First-principles data

Cs2Mn3Se4 (space group Ibam, #72), Mn-site Bi (Bi_Mn) (site 1 of 2), site fraction 1/12 | MACE-MPA-0 (machine-learned potential) (remark: not the ground state) | substitutional energy 0.87 eV
(11-20) AuCu5Sn6 surface (space group P-31m, #162), thickness t = 7.2 Å | PBEsol | mean density of states in a window of roughly ±0.2 eV centred on EF 0.519 states/eV per atom
Zr2Pd9Ga (space group P4/mmm, #123), Zr-site Ti (Ti_Zr), site fraction 1/4 | r²SCAN | mean density of states in a window of roughly ±0.4 eV centred on EF 0.335 states/eV per atom
La2PdCu3Al4 (space group P-4m2, #115), neutral antisite La on the Cu sublattice (La_Cu) (4-fold site), 40 atoms/cell | r²SCAN | mean density of states in a window of roughly ±0.4 eV centred on EF 0.573 states/eV per atom